First-principles data

hydroxylated α-Al₂O₃(0001) (15.3 bridging OH/nm²), band of the rock of CH3 bonded to Si (mixed with the antisymmetric Si-C stretch of CH3 bonded to Si; the 3rd highest in wavenumber of 3 such; 2 modes per cell) at the reacting site after the step O-H* + SiMe3(NMe2) → O-SiMe3* + HNMe2, cell covering 1.4 square nanometres / r2SCAN+rVV10 (remark: the product may have lower forms) / contribution of the assigned motion to the band 57 %